crystal  symmetry  theory  result
B2 La1 N2 Th1  No. 38  DFT (r2SCAN)  formation energy with respect to competing phases 39 meV atom⁻¹; density of states at the Fermi energy 0.19 per eV per atom
O5 P1 Ta1  No. 44  DFT (r2SCAN)  formation energy with respect to competing phases 33 meV atom⁻¹
Ca2 Na1 O4 Sc1  No. 42  DFT (r2SCAN)  formation energy with respect to competing phases 55 meV atom⁻¹
Ge2 Li2 Mg5 Te8  No. 164  r2SCAN+rVV10  formation energy with respect to competing phases 61 meV atom⁻¹
Bi2 Li3 S4 Se2 Y1  No. 164  r2SCAN+D4  formation energy with respect to competing phases 10 meV atom⁻¹
BeW2O7  Pnn2  DFT (r2SCAN)  formation energy with respect to competing phases 94 meV atom⁻¹
Ca2 Li1 O4 Sc1  No. 139  DFT (r2SCAN)  formation energy with respect to competing phases 77 meV atom⁻¹
As2 Ni1 Po4 Th2  No. 38  r2SCAN+rVV10  formation energy with respect to competing phases 51 meV atom⁻¹; density of states at the Fermi energy 0.27 per eV per atom
La3BeCl3  Pm-3m  r2SCAN+rVV10  formation energy with respect to competing phases 31 meV atom⁻¹; density of states at the Fermi energy 0.25 per eV per atom
Ga2 Mg1 Te4  No. 111  r2SCAN+rVV10  formation energy with respect to competing phases 20 meV atom⁻¹
S1 Se2 Y1  No. 63  r2SCAN+rVV10  formation energy with respect to competing phases -7 meV atom⁻¹; density of states at the Fermi energy 0.15 per eV per atom
Mo1 Sc1 Tc3 Zr1  No. 160  DFT (r2SCAN)  formation energy with respect to competing phases 25 meV atom⁻¹; density of states at the Fermi energy 0.84 per eV per atom